* bismuth(III) iodide (BiI$_3$), free-standing 2D crystal: SCAN ionization energy 6.69 eV
* low quartz (silicon(IV) oxide), (0001) facet, film thickness 9.1 Å: PBEsol ionization energy 8.39 eV [experimental value: SiO2 (amorphous): ionisation energy 9.4 eV]
* K2MgCl4 (space group I4/mmm), (100) surface, 12.3 Å film: HSE06@PBE ionization energy 7.22 eV
* ordered InTe$_{0.5}$Se$_{0.5}$ (space group No. 160), free-standing 2D crystal, 3 monolayers: r2SCAN+rVV10 (remark: doubtful) ionization energy 5.60 eV